Simulation summary

bare TiN(100), reaction MoF6 → MoF6* (between the inhibitors) at a full inhibitor layer of aniline (bound by aniline → C6H6N* + ½ H2; 4.5 per nm²), less one molecule per cell,, 1.78 nm² cell, gas at 10 Pa; transition-state theory on optB88-vdW//r²SCAN+rVV10 (remark: not checked against measurements; from a constrained structure, not a true saddle; the adsorbed precursor is ionized, so this holds only at about one per cell; the top may be a constrained point on the way into the layer; with estimated vibrations); log10 of the site-normalised net rate (s⁻¹) at 250 °C, parallel reactions not considered: 4.2; log10 of the site-normalised net rate (s⁻¹) at 400 °C, parallel reactions not considered: 4.1; log10 of the site-normalised net rate (s⁻¹) at 550 °C, parallel reactions not considered: 4.1
amorphous La2O3 on amorphous HfO2, O atom (bonded to 4 Hf at 2.14 to 2.33 Å; 3.1 Å into the amorphous HfO2 from the interface) in a stack; r²SCAN ΔSCF on HSE06 geometries (remark: atoms' shifts narrowly missed their lab check; one small model of the interface; includes this model's interface dipole); O 1s binding energy shift relative to the average inside the amorphous La2O3: 1.25 eV
H_i in amorphous InGaZnO4 generated with a cooling rate of 270 K/ps, charge -1, with H bonded to Zn at 1.61 Å, In at 2.08 Å, and 2.63 Å from the nearest O; DFT (r2SCAN) (remark: a learned potential made the glass; this method's wavenumbers just missed their lab check); maximum harmonic vibrational wavenumber of H: 1571 cm⁻¹; Bader charge on H: -0.46 e
interstitial N at the (113) twin boundary in C54 TiSi2, one solute atom per 0.72 nm², with a the shortest axis and c the longest; RPBE (remark: not checked against measurements); E_seg at the most stable site, relative to a bulk TiSi2 interstitial site (negative = bound): -1.73 eV
hydroxyl-covered monoclinic ZrO2(-111) with 4.5 bridged OH groups per nm², band of the bend of OH bonded to two Zr (the 3rd highest in wavenumber of 4 such; one mode per cell) at the reacting site after the step O-H* + MoO2Cl2 → O-MoO2Cl* + HCl, 1.3 nm² cell; r²SCAN+rVV10 (remark: not checked against measurements; the product may have lower forms); out-of-plane IR intensity per cell: 6.3 km/mol
gaseous MoCpCl(CO)2, name: dicarbonylchloro(cyclopentadienyl)molybdenum; B2GP-PLYP-D3(BJ)//ωB97X-D3(BJ) (remark: not checked against measurements; a ground state's spin is unsure); vertical ionization energy: 7.50 eV; first adiabatic ionization energy: 7.21 eV; VEA: 1.90 eV; adiabatic electron affinity EA_ad: 2.23 eV
the gas-phase reaction MoOF4 + Si(OH)(NH2)3 → MoO(OSi(NH2)3)F3 + HF, second reactant: a molecular model of a silanol on nitride; surface modeled: silicon nitride; ωB97M-V//ωB97X-D3(BJ) (remark: not checked against measurements); enthalpy of activation at 298 K (singlet pathway, from separated reactants): -4.4 kJ/mol
hydroxylated α-cristobalite SiO2(101) (single silanols, 4.9 OH/nm²), Hf atom (in C6H20HfN3O3Zr; bonded to 2 O and 3 N) of the adsorbed product of the step Zr-O-H* + Hf(NMe2)4 → Zr-O-Hf(NMe2)3* + HNMe2 (earlier: ZrCl4 binds at O-H and loses Cl as HCl, then H2O replaces the grafted group's Cl with OH, releasing HCl (three times)), coverage 0.61 per nm²; PBEsol ΔSCF on r²SCAN+rVV10 geometries (remark: not checked against measurements; the product may have lower forms; less sure for a transition metal in a compound); ΔEb(Hf 4f7/2) with respect to Hf with 4 N nearest neighbors in gaseous Hf[N(CH3)2]4: 0.57 eV
isolated neutral Ag–Pb atom pair, lowest electronic state found, relative to the separate atoms; scalar-relativistic MP2 (remark: not checked against measurements; lacks spin-orbit coupling, which matters here); interaction energy ΔE_int at 1.2 Å: 140.1 eV; interaction energy ΔE_int at 1.3 Å: 90.41 eV; interaction energy ΔE_int at 1.4 Å: 57.97 eV; interaction energy ΔE_int at 1.5 Å: 36.97 eV; interaction energy ΔE_int at 1.6 Å: 23.37 eV; interaction energy ΔE_int at 1.8 Å: 8.454 eV
isolated neutral Si–Ge atom pair, lowest electronic state found; scalar-relativistic r²SCAN; excitation energy from the lowest to the next electron configuration found at 1.8 Å: 0.16 eV; excitation energy from the lowest to the next electron configuration found at 2 Å: 0.45 eV
dissociation of gaseous HfCl3(NSi2H6)⁻ into HfCl3 and NSi2H6⁻; ωB97M-V//ωB97X-D3(BJ) (remark: not checked against measurements); dissociation energy (T = 0 K): 3.05 eV
ordered Hf0.5Zr0.5O2 (Pc), interstitial hydrogen atom, net spin 1 μB at charge 0 and 0 μB at charge -1; DFT (r2SCAN) (remark: one charge is never the lowest (negative U)); mass-weighted atomic displacement between the relaxed 0 and -1 charge states: 5.63 amu^½ Å; ΔR_max between charge states 0 and -1: 0.63 Å
H3PO4 attack on cluster-modeled low-k organosilicate (Si(OSiH3)3-CH3) in water with Si-C bond rupture, 3 further explicit waters, etchant at 1 mol/L, direct path with no adduct; LC-ωPBE-D3(BJ)/SMD//B3LYP-D4 (remark: this method missed its lab check); effective activation Gibbs energy at 25 °C (maximum rise above the lowest preceding minimum, reactants included): 189.5 kJ/mol; common logarithm of the transition-state theory (TST) rate per bond per second in 1 molar etchant at 25 °C: -20.4
amorphous InGaZnO_x (In/Ga/Zn molar ratio 1/3/2), Zn atom (neighbours O at 1.97, 1.97 and 2.07 Å; nearest metal Ga at 2.79 Å; 1.37 Å from the defect) at an O vacancy (charge +1; the missing O was bonded to 1 Ga and 3 Zn; nearest metals Zn at 1.4 Å, Ga at 1.6 Å, Ga at 3.2 Å, Zn at 3.2 Å and Ga at 3.6 Å); DFT (r2SCAN) (remark: not checked against measurements; a learned potential made the glass; the isotropic part lacks core polarization; this form is never the stable one in HSE06); A_iso(⁶⁷Zn): 337 MHz; principal value of A(⁶⁷Zn) with the smallest magnitude: 324 MHz; intermediate-magnitude principal component of the zinc-67 hyperfine interaction: 326 MHz; largest-magnitude principal component of the zinc-67 hyperfine interaction: 360 MHz
α-In2Se3-type monolayer of Ga2Se3 in its polar form, the polar form is taken with its fourfold metal below and sixfold above, in an applied vertical field D/ε0, positive upward, atoms held fixed, steps are vacuum above minus below, without the applied field's own drop; DFT (PBEsol) (remark: not checked against measurements); electrostatic potential difference at 2 V/nm (above minus below, excluding the applied field's own drop): 461.7 mV
In2O3(111) (bixbyite, hydroxylated, 3.4 bridging OH/nm²), band of the symmetric C-H stretch of CH3 bonded to Si (3 modes per cell) at the reacting site after the step O-H* + SiMe3(NMe2) → O-SiMe3* + HNMe2, 1.8 nm² cell; r²SCAN+rVV10 (remark: such values missed their lab check in r2SCAN+rVV10; noisy force constants; the product may have lower forms); lowest harmonic frequency in the band: 2966 cm⁻¹; ω_harm (highest mode of the band): 2999 cm⁻¹
(2×1)-reconstructed Si(100) surface with each dimer atom capped by a single H, etch step (*Si)2(*SiH)SiF + HF(g) → (*Si)2SiF2 + *SiH2 (HF breaking the Si-Si dimer bond; doped with As; As in place of a subsurface Si, two bonds from the site), 1.18 nm² cell; rev-vdW-DF2//r²SCAN+rVV10 (remark: not checked against measurements; a state is metallic, and so sensitive to the k-mesh); reactant adsorption energy (negative if bound): -0.36 eV
In-Zn-O in the amorphous phase (In:Zn at. ratio 1:3), In atom (with a share of the trapped electrons; neighbours O at 2.20, 2.21, 2.23, 2.26 and 2.39 Å; nearest metal Zn at 2.88 Å; 1.75 Å from the defect) at an O vacancy (charge 0; the missing O was bonded to 2 In and 2 Zn; nearest metals In at 1.7 Å, Zn at 2.3 Å, In at 2.5 Å, Zn at 2.6 Å and Zn at 3.1 Å); DFT (r2SCAN) (remark: such values missed their lab check, which had only other elements; a learned potential made the glass; it may ionize in a larger cell; includes a lasting rearrangement of the glass); ¹¹⁵In C_Q: 183 MHz; electric-field-gradient (EFG) asymmetry η: 0.67
NO on a tetragonal MoSi2(110) surface terminated by both Mo and Si atoms; rev-vdW-DF2 (remark: some starts fell apart, so it may be short-lived); nearest-neighbour N_ads–Si_surf distance: 1.81 Å; nearest-neighbour N_ads–Mo_surf distance: 2.06 Å; nearest-neighbour O_ads–Si_surf distance: 1.81 Å; nearest-neighbour O_ads–Mo_surf distance: 2.15 Å; internal N-O bond length of the adsorbate: 1.52 Å
bare W(110), full inhibitor layer of 1,2,4-triazole (bound by triazole → C2H3N3*), 1.48 nm² cell, 2.7 molecules per nm²; RPBE//r²SCAN+rVV10 (remark: r2SCAN+rVV10 missed its lab check on layers' densities and losses; sensitive to the site); average energy change of the reaction per molecule: -2.91 eV; reaction energy for re-adsorption of the most weakly bound molecule: -2.47 eV
Ti2N (dititanium nitride) (P42/mnm), solute Pt atoms, rich limits set by the pure elements or spontaneous vacancies, ignoring other compounds; PBEsol on r²SCAN geometries (remark: not checked against measurements); equilibrium activation energy for diffusion by the interstitial mechanism, relative to its most stable site (Ti-rich limit): 1.80 eV; equilibrium activation energy for diffusion by the interstitial mechanism, relative to its most stable site (N-rich limit): 3.66 eV
wurtzite AlN containing 16.7 at.% lutetium relative to total cations, (0001) film at -3% biaxial strain, one quasi-random Al40Lu8N48 cell; r²SCAN+rVV10 (remark: not checked against measurements); lattice parameter a: 3.111 Å; c-axis lattice parameter: 5.168 Å
amorphous In-Ga-Zn oxide (In:Ga:Zn = 1:2:1), Zn atom (bonded to 4 O; 2.42 Å from the defect) at interstitial H (charge +1; as a hydroxyl; nearest metals Zn at 2.4 Å, Zn at 2.5 Å, Zn at 2.7 Å, Ga at 3.1 Å and Ga at 3.1 Å); HSE06 on r²SCAN geometries (remark: such values missed their lab check; a learned potential made the glass); ⁶⁷Zn quadrupolar coupling constant C_Q: -25.1 MHz
Os (osmium) (P63/mmc), unsupported (0001) film with a thickness of 0.86 nm, made, 4 atomic layers; PBEsol + non-self-consistent spin-orbit coupling on rescaled r²SCAN geometries; N(EF): 0.774 states/(eV atom)